DFT results

| Formula | Symmetry | Case | Theory | Remark | Result |
|---|---|---|---|---|---|
| bare Rh(111) | - | surface Rh atom (bonded to 9 Rh, and to O of the adsorbate; 0.1 Å above the adsorbate-free surface's top heavy atom) beside intact adsorbed EtCOOH, coverage 1.01 per nm² | PBEsol ΔSCF on r²SCAN+rVV10 geometries | its lab check passed, but had no case like this | Rh 3d5/2 core-electron binding energy (CEBE) from E<sub>F</sub> on a scale anchored to one measured line 307.09 eV; E<sub>B</sub>(Rh 3d5/2) − E<sub>B</sub>(substrate Rh 3d5/2) -0.13 eV |
| gas-phase dissociative electron attachment e⁻ + GaMe2(CH2tBu) → GaMe2 + CH2tBu⁻ | - | - | PBE0-D3(BJ)//ωB97X-D3(BJ) | not checked against measurements | thermochemical onset at 0 K 3.03 eV |
| monoclinic hafnia | P2<sub>1</sub>/c | boron incorporated on the hafnium sublattice (B<sub>Hf</sub>), charge state -1, off-site B (interstitial–vacancy-like), free-carrier scattering neglected, defect concentration 1×10²⁰ cm⁻³, directionally averaged | r²SCAN + T-matrix and Boltzmann transport | this method missed its lab check on dopants that give free carriers; the defect's scattering is probably a little low; the host's anharmonic force constants fit less well than usual | LTC at 300 K with a 20 nm boundary MFP 4.43 W m-1 K-1; LTC at 300 K with a 100 nm boundary MFP 6.41 W m-1 K-1; LTC at 300 K with a 1000 nm boundary MFP 8.68 W m-1 K-1 |
| first intermediate in the aqueous cleavage of the Si-N bond of SiH(NH2)2-NHSiH3 (a cluster model of hydrogen-rich nitride or polysilazane) by water (helped by H3PO4) | - | 3 further explicit waters, etchant at 1 mol/L, associative path; at this point: adduct | ωB97M-V/SMD//B3LYP-D4 | - | WBI(Si–N_leaving) 0.78; q<sub>IAO</sub>(central Si) 1.50 e; leaving-nitrogen IAO charge -1.18 e; Si-O Wiberg bond order (new bond) 0.47 |
| orthorhombic (oIII, Pca2_1) Hf<sub>0.5</sub>Zr<sub>0.5</sub>O<sub>2</sub> with 1.56% of its oxygen sites left vacant without charge compensation | - | (111) film, +2% biaxial strain, Hf<sub>16</sub>Zr<sub>16</sub>O<sub>63</sub> SQS cell, single domain, axis 1 = long axis, axis 3 ∥ P (fluorite reference) | DFT-LDA | not checked against measurements | d33,f (clamped film, out-of-plane) -0.81 pm/V |
| the reaction Si2H6* → 2 SiH3* on Si-terminated Mo5Si3(110) | - | - | optB88-vdW//rev-vdW-DF2 | the same calculation in rev-vdW-DF2 missed its lab check; it probably has a faster way to split; a reactant or product has no intact minimum | TS energy vs. gas-phase reactant -0.76 eV |
| gaseous SiH3(OMe)⁺ | - | doublet, cation of: methoxysilane | ωB97X-D3(BJ) | - | centre-to-ligand Si–H distance 1.474 Å; Si–O interatomic distance 1.786 Å; smallest H–Si–H bond angle 116 degrees; largest angle subtended at Si by two H atoms 117 degrees; H-Si-O bond angle (min.) 99 degrees; widest H–Si–O angle 105 degrees |
| α-cristobalite SiO2(101) with 4.9 single silanols per nm² | - | band of the wag of CH2 bonded to two C (one mode per cell) at the reacting site after the step O-H* + Si(nPr)Cl3 → O-Si(nPr)Cl2* + HCl, 1.6 nm² cell | r²SCAN+rVV10 | such values missed their lab check in r2SCAN+rVV10; the product may have lower forms | harmonic frequency 1362 cm-1 |
| SrHfO<sub>3</sub> with the perovskite structure | - | (001)-oriented film under 0% biaxial strain, Pnma phase, pseudocubic axes with a ≤ b | DFT-LDA | the same calculation in PBEsol on the r2SCAN+rVV10 structure missed its lab check | aa component of the electronic dielectric tensor 4.47; electronic dielectric constant ε<sub>∞</sub> along b 4.44; optical permittivity ε<sub>∞</sub> along c 4.47 |
| gaseous Zn(NiPr2) | - | name: (diisopropylamido)zinc | ωB97X-D3(BJ) | - | Hirshfeld charge on Zn 0.25 e; Hirshfeld charge on the diisopropylamido ligand -0.25 e; Hirshfeld atomic spin population of zinc 0.84; Hirshfeld spin population on the diisopropylamido ligand 0.16 |
| zinc-blende boron phosphide | - | arsenic interstitial defect (As<sub>i</sub>), defect charge of -1 | PBEsol (partly with r²SCAN force constants) + T-matrix | not checked against measurements; from a small supercell, whose images affect the defect strongly | resonant frequency of phonon–defect scattering 3.8 THz |
| gaseous Sc(dmap)3 | - | dmap: 1-dimethylamino-2-propoxo | PBE0-D3(BJ) | - | electric dipole moment 2.67 D; orbital energy of the HOMO -6.31 eV; computed ΔE<sub>HOMO</sub>-LUMO 6.02 eV; ZPVE 1361.5 kJ/mol; standard molar entropy S°_m(298 K) 726 J/(mol K); harmonic frequency of the mode with the highest IR intensity 1186 cm-1 |
| cubic boron nitride | - | carbon incorporated on the boron sublattice (C<sub>B</sub>), lowest-energy configuration for each charge state | DD-r²SCAN | not checked against measurements | relaxation volume for q = +1, E<sub>F</sub> at the VBM -1.3 Å^3; relaxation volume ΔV<sub>rel</sub> of the +1 charge state, Fermi energy at the conduction band edge -0.7 Å^3; strain derivative of the defect formation energy, dE_f/dε, for biaxial tension in the (001) plane, q = +1, E<sub>F</sub> at the VBM 51 meV/%; strain coefficient of the formation energy for uniaxial stress along [110], tension positive, charge state q = +1, E<sub>F</sub> = VBM 26 meV/% |
| gas-phase reaction SeMeBr → SeMe + Br | - | - | a collision-limit estimate on ωB97M-V//PBE0-D3(BJ) | not checked against measurements | log10 k<sub>∞</sub> (s⁻¹), upper bound, 200 °C -6.6; log10 k<sub>∞</sub> (s⁻¹), upper bound, 300 °C -2.7; log10 k<sub>∞</sub> (s⁻¹), upper bound, 400 °C 0.0 |
| the gas-phase dissociative electron attachment e⁻ + SiCl(NMe2) → Si(NMe2) + Cl⁻ | - | - | B2GP-PLYP-D3(BJ)//ωB97X-D3(BJ) | not checked against measurements | thermochemical onset at 0 K 0.94 eV |
| alpha-aluminum oxide | - | nickel incorporated on the aluminum sublattice (Ni<sub>Al</sub>), lowest-energy configuration for each charge state | DD-r²SCAN | the supercell may bias an open shell's anisotropy; not checked against measurements | strain derivative of the defect formation energy, dE_f/dε, for biaxial tension in the (001) plane, q = -1, E<sub>F</sub> at the VBM -219 meV/%; strain coefficient of the formation energy for uniaxial stress along [100], tension positive, charge state q = -1, E<sub>F</sub> = VBM -77 meV/% |